{"formula": "PbMgSeTe", "sg": "No. 160", "case": "at 2 gigapascals", "xc": "PBEsol", "V/N [Å3/atom]": 25.9}
{"formula": "V3Sb2", "sg": "No. 166", "xc": "PBEsol", "enthalpy of formation [eV/atom]": -0.11}